First-principles data

Task: estimate the WC result for tetragonal Ge5As3 (P4/mmm, no. 123) (P4/mmm ordering, 58% unlike pairs) (remark: doubtful: it includes the strain energy of another functional's geometry).
Answer: E − E(Pm-3m ordering) 9.001 meV per atom